First-principles data

Calculations on Si2GeN4 (P21/m) (+2% uniaxial strain along [010]) with DFT-PBE (remark: doubtful) yield an electron effective mass of 0.46 m_e.
With optB88-vdW, we obtain for Y4AlN5 (R-3m) an electron effective mass of 0.22 m_e.
When CdS (P63mc) is measured, the electron mass is 0.21 m_e (hexagonal). With DFT-PBEsol, we obtain for wurtzite CdS (P63mc) an electron effective mass of 0.12 m_e.
Calculations on Ba1 O6 Sr1 Ti2 (P4/mmm, tetragonal) (+2% [110] uniaxial strain) with DFT-PBE yield an electron effective mass of 0.60 m_e.
Calculations on Al1 In1 N4 Sc2 (P2/m, monoclinic) with DFT (LDA) yield an electron effective mass of 0.49 m_e.
With DFT-PBEsol, we obtain for Ge1 In2 Mg1 O6 (R3, rhombohedral) an electron effective mass of 0.23 m_e.
Calculations on Ca4 O8 Pb1 Sn1 (P2/m, monoclinic) (biaxial ε_∥ = -3%, (100) plane) with DFT (r2SCAN) yield an electron effective mass of 0.45 m_e.
Calculations on Ga4SiO8 (C2/m) (at 1.5 GPa) with DFT (r2SCAN) yield an electron effective mass of 0.32 m_e.